Computed values

monoclinic HfO2, defect pair of an aluminum dopant on a hafnium site and an oxygen vacancy, O sublattice position coordinated by 3 Hf atoms, mean separation 2.08 Å, total spin magnetization 0 μB (charge state +1), 1 μB (charge state 0) by HISS + one-dimensional multiphonon theory with HSE06 coupling (remark: near or past the s-wave limit, so it only shows fast capture; such values missed their lab check badly, and real capture can be far faster) → electron trapping cross-section at 300 K, direct multiphonon mechanism, trap charge +1 before capture 2e-14 cm²
a 4-atom Pd cluster on α-cristobalite SiO2(101) with 4.9 F per nm², lowest form found, unreacted with the surface by rev-vdW-DF2 (remark: the same calculation in r2SCAN+rVV10 missed its lab check) → E/atom above the bulk metal 2.18 eV, energy released per atom on forming the adsorbed cluster from free gas-phase atoms (positive if exothermic) 1.84 eV, reaction energy for dissociation into adsorbed fragments of 2 and 2 atoms 3.34 eV
amorphous InZnO_x (In/Zn = 1/2), O atom (bonded to 2 In and 2 Zn; 2.86 Å from the defect) at an O vacancy holding two H (charge 0; as two H on metals; the missing O was bonded to 2 In and 2 Zn; nearest metals In at 2.1 Å, Zn at 2.2 Å, Zn at 2.4 Å, In at 2.8 Å and Zn at 3.0 Å) by r²SCAN (remark: not checked against measurements; a learned potential made the glass; includes a lasting rearrangement of the glass; with the core hole its sign may differ) → O 1s XPS binding energy shift (initial-state approximation) referenced to the mean of all O sites in the defect-free film 0.27 eV, initial-state O 1s core-level binding energy shift relative to the same atom in the defect-free structure 0.07 eV
the gas-phase reaction Ru(C2H5)Cp(CO)2 + SiCl(OSiH3)3 → RuCpCl(CO)2 + Si(OSiH3)3(CH2CH3), second reactant: a molecular model of a chloride; surface modeled: silica by transition-state theory with Eckart tunneling on ωB97M-V//ωB97X-D3(BJ) (remark: not checked against measurements) → log₁₀ reaction probability per collision (100 °C, high-pressure limit) -31.3, log₁₀ reaction probability per collision (200 °C, high-pressure limit) -26.4, log₁₀ reaction probability per collision (300 °C, high-pressure limit) -23.1, log₁₀ reaction probability per collision (400 °C, high-pressure limit) -20.8
AlN, defect pair of a boron dopant on an aluminum site and a hafnium dopant on an aluminum site, charge state +1 by r²SCAN (remark: such values missed their lab check) → N 1s XPS binding energy shift from the pristine host (initial-state approximation, one atom 1.0 Å away from the defect center) 0.99 eV, N 1s XPS binding energy shift from the pristine host (initial-state approximation, one atom 2.2 Å away from the defect center) 0.90 eV, N 1s XPS binding energy shift from the pristine host (initial-state approximation, one atom 2.3 Å away from the defect center) 0.78 eV, initial-state N 1s BE shift vs. pristine bulk (one atom at 2.6 Å from the defect center, lower-valued of 2 distinct environments there) 0.76 eV, N 1s BE shift vs. defect-free bulk in the initial-state approximation (single atom 2.6 Å from the defect centre, higher-valued of 2 environments at this distance) 0.90 eV, N 1s XPS binding energy shift from the pristine host (initial-state approximation, one atom 3.0 Å away from the defect center) 0.76 eV
interstitial O near the interface of amorphous SiO2 on amorphous InGaZnO4 (model 2), distance to interface 2 = 1.9 Å, in a-SiO2, CN(O) = 1 at q = +1, CN(In) = 1 and CN(Si) = 1 at q = -2 by r²SCAN (remark: one site in one model; includes a wider rearrangement of the stack; the defect moves or rebonds away from this site; not converged with the cell's size; the same calculation in HSE06 missed its lab check) → effective correlation energy U for defect charge q = 0 0.68 eV, effective correlation energy U for defect charge q = -1 -0.74 eV
GaN, defect pair of a boron dopant on a gallium site and a beryllium dopant on a gallium site, charge 0, spin 1/2, about Cs symmetry, nucleus: Ga with 4 N at 1.94 to 2.00 Å, 2.81 Å from the atom with the most spin by PBEsol on HSE06 geometries → ⁶⁹Ga quadrupole coupling constant -7.61 MHz, Voronoi atomic spin population ρ -0.001 electrons
cubic HfN [Fm-3m], vacancy-assisted iridium migration, on the Hf sublattice, in a pair with one Hf vacancy by r²SCAN (remark: not checked against measurements; activation energies built on it missed their lab check) → E_m (3D) 2.83 eV, maximum saddle-point energy of the dopant-moving jumps, with the lowest dopant–vacancy pair as zero 0.68 eV
(2×2)-O/Ru(0001) (0.25 ML, hcp hollow), Br atom (bonded to Ti, and to 2 Ru of the surface; Br-Ti 2.61 Å, Br-surface Ru 2.60 to 2.75 Å) of intact adsorbed TiBr4, at a coverage of 0.99/nm² by RPBE ΔSCF on r2SCAN+rVV10 geometries (remark: not checked against measurements; partly dissociated, with a bond stretched by over 18%; at best metastable, as a reacted form is lower; a bond of the surface opens) → Br 3d5/2 binding energy shift relative to Br bonded to Ti in gas-phase TiBr4 (work function of the adsorbate-free surface added) -1.46 eV
monoclinic ZrO2 [P21/c], Ag on Zr's site, net spin 1 μB at charge +2 and 0 μB at charge +1, in a metastable form at charge +1 by HISS (remark: the same atoms are lower as another defect; such values missed their lab check) → full width at half maximum of the emission band at 0 K for electron capture at charge +2 0.58 eV
surface step Al(CH3)3(ads) → Al(CH3)2(ads) + CH3(ads) on Al/Ni-terminated NiAl(110) with a preadsorbed CH3 coverage of 7.5 nm⁻², surface cell area 0.94 nm² by r2SCAN+rVV10//rev-vdW-DF2 (remark: the same calculation in rev-vdW-DF2 missed its lab check on clean surfaces' barriers; the layer rearranges into a higher form than its reference, and a lower one may exist; an adsorbed state may be short-lived; the layer rearranges into a lower form than its reference; the layer has a lower arrangement that the search missed; the barrier may be too high, as the path starts above the reactants' lowest state; the saddle has no imaginary mode on a rigid slab) → reverse activation barrier from the separately adsorbed products 0.95 eV
one Ge adatom on Cl/Si(100)-(2×1) with Cl–Si–Si–Cl dimers by rev-vdW-DF2 (remark: not checked against measurements; the adatom is metastable, as it's lower once it enters or rearranges the surface) → E_ads (vs. isolated atom, negative = bound) -1.787 eV